First-principles data

Within r2SCAN+rVV10, BiIrLa₃O in P2₁/m is found to have a lightness (L*) of 73, a CIELAB a* of -5, a CIELAB b* (+ yellow, − blue) of 3 and a CIELAB chroma C* of 5. IrRh₂ in Immm was studied in r2SCAN meta-GGA, where its lightness (L*) equals 92, its CIELAB a* equals -1, its CIELAB b* (+ yellow, − blue) equals 2 and its CIELAB chroma C* equals 3. Ag₂La₂Y in P2₁/m was studied in r2SCAN meta-GGA, where its lightness (L*) equals 83, its CIELAB a* equals 0.00, its CIELAB b* (+ yellow, − blue) equals 6 and its CIELAB chroma C* equals 6. Ga₂NNb₃ in P4₁32 was studied in r2SCAN meta-GGA, where its lightness (L*) equals 77, its CIELAB a* equals 2, its CIELAB b* (+ yellow, − blue) equals 3 and its CIELAB chroma C* equals 3. CoMgSi in P4/nmm was studied in r2SCAN meta-GGA, where its lightness (L*) equals 72, its CIELAB a* equals 6, its CIELAB b* (+ yellow, − blue) equals 7 and its CIELAB chroma C* equals 9. Within r2SCAN meta-GGA, NiRuSi in Pnma is found to have a lightness (L*) of 77, a CIELAB a* of -3, a CIELAB b* (+ yellow, − blue) of 3 and a CIELAB chroma C* of 5. Co₂Ti₅ in C2/c was studied in r2SCAN meta-GGA, where its lightness (L*) equals 78, its CIELAB a* equals 2, its CIELAB b* (+ yellow, − blue) equals -2 and its CIELAB chroma C* equals 3. Within r2SCAN meta-GGA, Cu₂GaNi₂ in C2/m is found to have a lightness (L*) of 79, a CIELAB a* of 4, a CIELAB b* (+ yellow, − blue) of 3 and a CIELAB chroma C* of 5. Ba2Au7Sn in P-4m2 was studied in r2SCAN meta-GGA, where its lightness (L*) equals 80, its CIELAB a* equals -2, its CIELAB b* (+ yellow, − blue) equals 11 and its CIELAB chroma C* equals 11. AlGa₆In₂ in Cmmm was studied in r2SCAN meta-GGA, where its lightness (L*) equals 94, its CIELAB a* equals 0.00, its CIELAB b* (+ yellow, − blue) equals 0.00 and its CIELAB chroma C* equals 0.00. As₂CaRh in Cmcm was studied in r2SCAN meta-GGA, where its lightness (L*) equals 73, its CIELAB a* equals 1, its CIELAB b* (+ yellow, − blue) equals 4 and its CIELAB chroma C* equals 4. F₁₂K₃Mn₄ in Im3̄m was studied in r2SCAN+U, where its lightness (L*) equals 5, its CIELAB a* equals -2, its CIELAB b* (+ yellow, − blue) equals -13 and its CIELAB chroma C* equals 13. ordered W₀.₂Mo₀.₈ in I4/m was studied in r2SCAN meta-GGA, where its lightness (L*) equals 81, its CIELAB a* equals 1, its CIELAB b* (+ yellow, − blue) equals -1 and its CIELAB chroma C* equals 1. Mg₂Pd₅Sc in I4/mmm was studied in r2SCAN meta-GGA, where its lightness (L*) equals 80, its CIELAB a* equals -3, its CIELAB b* (+ yellow, − blue) equals -5 and its CIELAB chroma C* equals 5. Within r2SCAN meta-GGA, In₂Pd₅Pt₅ in C2/m is found to have a lightness (L*) of 84, a CIELAB a* of 0.00, a CIELAB b* (+ yellow, − blue) of 4 and a CIELAB chroma C* of 4. Ce2VWN6 in P21/c was studied in r2SCAN meta-GGA, where its lightness (L*) equals 74, its CIELAB a* equals -1, its CIELAB b* (+ yellow, − blue) equals 4 and its CIELAB chroma C* equals 4.